Ba₂Ag₄HgAl₅ (space group Amm2) was studied in r2SCAN meta-GGA, where its modulus of elasticity in shear equals 37 GPa and its modulus of elasticity in tension equals 92 GPa.
Within r2SCAN+U, Fe3V3Mo2O18 (space group P21/m) (remark: the magnetic order is undecided) is found to have a maximum atomic magnetic moment μ_max of 3.99 Bohr magnetons, a μ0M of 0.00 T and an E(lowest non-FM order) − E(FM) of -5 meV per magnetic atom.
Within r2SCAN meta-GGA, barium titanium sulfide (space group R3̄m) is found to have a net magnetic moment μ of 0.00 Bohr magnetons per atom.
VMoS₄ (space group P6̄m2) was studied in r2SCAN+rVV10, where its calculated bandgap energy equals 0.00 eV.